Computed values

compound; symmetry; functional; calculated band gap Eg [eV]
orthorhombic Tl2Cd2(SO4)3; P2_12_12_1; HSE; 5.99
triclinic C10H13Cl2N3O4; P-1; HSE; 4.30